formula  case  theory  remark  κ_L (300 K, defect IFC perturbation only) [W m⁻¹ K⁻¹]
3C-SiC  Pt_Si defect, q = +2, n_def = 1 × 10²⁰ cm⁻³, no scattering by free carriers  PBEsol (partly with r²SCAN force constants) + T-matrix and Boltzmann transport  the same calculation in r2SCAN missed its lab check on dopants that give free carriers; the defect's scattering is probably a little low; from a small supercell, whose images affect the defect strongly  316